DFT results

1. ordered TiPtGe₀.₆Si₀.₄ in Cm, P_Si (site 2 of 2), on 1 of 6 sublattice sites: r2SCAN+rVV10 (remark: doubtful) net spin moment of the cell 1 μB, largest spin moment on one atom 0.307 μB